First-principles data

compound & symmetry & system & method & result \\
\hline
ordered W0.6Mo0.4Si2 & Fmmm, orthorhombic & - & optB88-vdW & electronic density of states near the Fermi level (within about 0.4 eV) 0.114 states/eV per atom \\
cubic perovskite BaFeO3 & - & spins alternating (110) planes & DFT-PBEsol & electronic density of states near the Fermi level (within about 0.4 eV) 0.288 states/eV per atom; maximum atom-resolved spin moment 2.907 μ_B; relative energy vs. the run started from ferromagnetic order 120.4 meV per Fe atom \\